Ba2InNbO6 [Fm-3m], neutral Nb vacancy, Nb-rich; DFT-r2SCAN; formation energy: 16.37 eV